DFT-PBEsol predicts that Ti4Co7Ge6 [Im-3m] (at 6 GPa) (remark: doubtful) has an average DOS within approximately ±0.4 eV of the Fermi level of 0.593 states/eV per atom.
DFT-PBE predicts that rhombohedral Co1 Ni1 Ru2 Si8 [R-3m, #166] has an average DOS within approximately ±0.4 eV of the Fermi level of 0.391 states/eV per atom.